At the r2SCAN+rVV10 level, Ba2Pd2Bi (Immm) shows an absorption of a small sphere in water (400 to 700 nm) of 17 μm²/μm³ and an absorption of a small sphere in water (700 to 1350 nm) of 8.2 μm²/μm³. According to r²SCAN, SrAg7Al5 (Imm2) has a resistivity times mean free path along worst axis of 26.3 ×10⁻¹⁶ Ω m². According to HSE, C8H20Cu4N2O18P4 (P-1) has a calculated band gap of 4.03 eV. At the r²SCAN level, BaMg2Ge (P4/nmm) shows a formation energy of -0.39 eV per atom. At the r²SCAN level, MoRu3 (P63/mmc) shows a bulk modulus of 321 GPa. At the r²SCAN level, Ba4Ta2O9 (C2/c) shows an electron density of states mass of 1.2 m_e, an effective density of conduction states at 300 K of 3.4e+19 per cm³, a distance to the next conduction band of 0.12 eV, a hole mass of 3.5 m_e, a hole density of states mass of 5.6 m_e and an effective density of valence states at 300 K of 3.3e+20 per cm³. At the r²SCAN level, Ca2AlF8 (C2/m) shows a net magnetic moment of 0.09 μB per atom. At the r2SCAN+U level, paramontroseite VO2 (Pnma) shows a sunlight absorbed by an opaque piece of 71 %, a daylight through a 10 nm film of 83 %, a width of hyperbolic range of 0.00 eV and a mean interband ε2 from 800 to 2500 nm of 11. At the HSE level, KZn2Br5 (P21/m) shows a calculated least direct gap of 4.44 eV and a calculated band gap with spin-orbit coupling of 4.35 eV. According to r²SCAN, SrCu2Ag3 (P6/mmm) has a nearest neighbours (Cu–Ag) of 2.66 Å and a nearest neighbours (Sr–Cu) of 3.26 Å. According to r²SCAN, TiPdP (P-62m) has an interband ε2 (3 eV) of 15 and an interband ε2 (5 eV) of 9.1. At the HSE level, SrCaSi (P-62m) shows a calculated least direct gap of 0.24 eV, a calculated band gap with spin-orbit coupling of 0.24 eV and a calculated least direct gap with spin-orbit coupling of 0.24 eV. At the r2SCAN+rVV10 level, Sr2U(SeH)Se4 (Cmc21) shows an energy above hull of 42 meV/atom, a cohesive energy of 4.42 eV/atom, a density of 5.74 g/cm³ and a formation energy with spin-orbit coupling of -1.567 eV/atom. According to r²SCAN, Y2CoNiSi4 (Amm2) has a field gradient Vzz (Co) of 1.51 ×10²¹ V/m², a field gradient's asymmetry (Co) of 0.84, a quadrupole coupling size (Co) of 15.3 MHz, a highest NQR line (Co) of 3.04 MHz, a field gradient Vzz (Ni) of -0.58 ×10²¹ V/m² and a field gradient's asymmetry (Ni) of 0.16. According to r²SCAN, Cu2SiS3 (Imm2) has a nearest neighbours (Si–S) of 2.10 Å and a nearest neighbours (Cu–S) of 2.27 Å. At the r²SCAN level, Ca3MgAl (Cmcm) shows a plasma frequency of 3.43 eV, a rms Fermi velocity of 4.70 ×10⁵ m/s, a resistivity times mean free path of 20.9 ×10⁻¹⁶ Ω m², a lowest plasma frequency of 3.32 eV, a highest plasma frequency of 3.63 eV and a resistivity times mean free path along best axis of 19.8 ×10⁻¹⁶ Ω m².